Computed values

Formula; Space group; System; Method; Result
Fe₅Si₃; P4/mmm; double counting: fixed, bands: pbesol, kelvin: 600; PBEsol+DMFT at 600 K with a fixed double counting; proportion of states on the magnetic ions at the poorer edge of the DMFT band gap, defined as 0 if the gap is absent or set by a broad band 0.00 %
FePd2ZnP; P4/nmm; double counting: fixed, bands: pbesol, kelvin: 600; PBEsol+DMFT at 600 K with a fixed double counting; proportion of states on the magnetic ions at the poorer edge of the DMFT band gap, defined as 0 if the gap is absent or set by a broad band 0.00 %
CoO; Pm3̄n; double counting: following, kelvin: 600; PBEsol+DMFT at 600 K; proportion of states on the magnetic ions at the poorer edge of the DMFT band gap, defined as 0 if the gap is absent or set by a broad band 0.00 %
Co₃Ru; P6̄m2; -; PBEsol+DMFT at 600 K with a fixed double counting; proportion of states on the magnetic ions at the poorer edge of the DMFT band gap, defined as 0 if the gap is absent or set by a broad band 0.00 %
ordered CrMn₂Ge₀.₅Si₀.₅C; Amm2; double counting: fixed, bands: r2scan, kelvin: 600; r2SCAN+DMFT at 600 K with a fixed double counting; proportion of states on the magnetic ions at the poorer edge of the DMFT band gap, defined as 0 if the gap is absent or set by a broad band 0.00 %
FeCo3; Fm-3m; double counting: fixed, kelvin: 600; r2SCAN+DMFT at 600 K with a fixed double counting; proportion of states on the magnetic ions at the poorer edge of the DMFT band gap, defined as 0 if the gap is absent or set by a broad band 0.00 %
Ni₈Pt; I4/mmm; double counting: fixed, bands: pbesol, kelvin: 600; PBEsol+DMFT at 600 K with a fixed double counting; proportion of states on the magnetic ions at the poorer edge of the DMFT band gap, defined as 0 if the gap is absent or set by a broad band 0.00 %
Co₂LuTl; Pmma; double counting: fixed, kelvin: 600; PBEsol+DMFT at 600 K with a fixed double counting; proportion of states on the magnetic ions at the poorer edge of the DMFT band gap, defined as 0 if the gap is absent or set by a broad band 0.00 %
Fe₂Pd₃Sn₄Ti₄; P4₂/nmc; double counting: fixed, bands: r2scan, kelvin: 600; r2SCAN+DMFT at 600 K with a fixed double counting; proportion of states on the magnetic ions at the poorer edge of the DMFT band gap, defined as 0 if the gap is absent or set by a broad band 0.00 %
Ni3Pd13Te2; P321; double counting: fixed, bands: r2scan, kelvin: 600; r2SCAN+DMFT at 600 K with a fixed double counting; proportion of states on the magnetic ions at the poorer edge of the DMFT band gap, defined as 0 if the gap is absent or set by a broad band 0.00 %
Co₃Fe₃Rh₂; Amm2; double counting: fixed, kelvin: 600; r2SCAN+DMFT at 600 K with a fixed double counting; proportion of states on the magnetic ions at the poorer edge of the DMFT band gap, defined as 0 if the gap is absent or set by a broad band 0.00 %
Al₆CuFe₂Pd₃; P3̄m1; double counting: fixed, bands: pbesol, kelvin: 600; PBEsol+DMFT at 600 K with a fixed double counting; proportion of states on the magnetic ions at the poorer edge of the DMFT band gap, defined as 0 if the gap is absent or set by a broad band 0.00 %
Co₂ScSi; Fm3̄m; double counting: fixed, bands: pbesol, kelvin: 600; PBEsol+DMFT at 600 K with a fixed double counting; proportion of states on the magnetic ions at the poorer edge of the DMFT band gap, defined as 0 if the gap is absent or set by a broad band 0.00 %
C₃N₆Ti₂; R3̄c; double counting: fixed, bands: r2scan, kelvin: 600; r2SCAN+DMFT at 600 K with a fixed double counting; proportion of states on the magnetic ions at the poorer edge of the DMFT band gap, defined as 0 if the gap is absent or set by a broad band 0.00 %
BaCo₂N₂; I4/mcm; double counting: fixed, bands: pbesol, kelvin: 600; PBEsol+DMFT at 600 K with a fixed double counting; proportion of states on the magnetic ions at the poorer edge of the DMFT band gap, defined as 0 if the gap is absent or set by a broad band 0.00 %
D019 Fe₃Ge; -; -; r2SCAN+DMFT at 600 K with a fixed double counting; "proportion of states on the magnetic ions at the poorer edge of the DMFT band gap, defined as 0 if the gap is absent or set by a broad band 0.00 %; average long-lived magnetic moment of the Fe atoms from DMFT 1.49 μ_B"
Mn₂Si₄Sn₃; I4/mmm; double counting: fixed, bands: pbesol, kelvin: 600; PBEsol+DMFT at 600 K with a fixed double counting; proportion of states on the magnetic ions at the poorer edge of the DMFT band gap, defined as 0 if the gap is absent or set by a broad band 0.00 %
Fe₈Sc₄V₂Zr; I4₁/a; double counting: fixed, bands: pbesol, kelvin: 600; PBEsol+DMFT at 600 K with a fixed double counting; proportion of states on the magnetic ions at the poorer edge of the DMFT band gap, defined as 0 if the gap is absent or set by a broad band 0.00 %
FeOsY; Imma; double counting: fixed, kelvin: 600; r2SCAN+DMFT at 600 K with a fixed double counting; proportion of states on the magnetic ions at the poorer edge of the DMFT band gap, defined as 0 if the gap is absent or set by a broad band 0.00 %
Fe₅Mn; P6₃mc; double counting: fixed, bands: r2scan, kelvin: 600; r2SCAN+DMFT at 600 K with a fixed double counting; "proportion of states on the magnetic ions at the poorer edge of the DMFT band gap, defined as 0 if the gap is absent or set by a broad band 0.00 %; average long-lived magnetic moment of the Mn atoms from DMFT 3.40 μ_B"
CrN₄Ti₃; Pm3̄m; double counting: following, bands: r2scan, kelvin: 600; r2SCAN+DMFT at 600 K; proportion of states on the magnetic ions at the poorer edge of the DMFT band gap, defined as 0 if the gap is absent or set by a broad band 0.00 %
A15 Mo3Si; Pm-3n; -; r2SCAN+DMFT at 600 K with a fixed double counting; proportion of states on the magnetic ions at the poorer edge of the DMFT band gap, defined as 0 if the gap is absent or set by a broad band 0.00 %
FeS; P2/c; j: 0.5, double counting: fixed, bands: r2scan, kelvin: 600; r2SCAN+DMFT at 600 K with J = 0.5 eV and a fixed double counting; proportion of states on the magnetic ions at the poorer edge of the DMFT band gap, defined as 0 if the gap is absent or set by a broad band 0.00 %
CoHfPdSn; F4̄3m; double counting: fixed, bands: pbesol, kelvin: 600; PBEsol+DMFT at 600 K with a fixed double counting; proportion of states on the magnetic ions at the poorer edge of the DMFT band gap, defined as 0 if the gap is absent or set by a broad band 0.00 %